DFT results

reaction Ru(Me-amd)2* + O* → Ru(CH3NC(CH2)NCH3)(Me-amd)* + OH* on Ru(10-11), Me-amd: N,N'-dimethylacetamidinate; optB88-vdW//rev-vdW-DF2 (remark: the same calculation in rev-vdW-DF2 missed its lab check; a lower path, on which other bonds change too, may exist); E_act vs. separately adsorbed reactants: 1.39 eV